With LDA, we obtain for CdBiSbF8 in Cm (remark: doubtful: it relaxed to a cell whose proportions differ from the given one's by over 8%) a volume per atom of 14 Å^3/atom.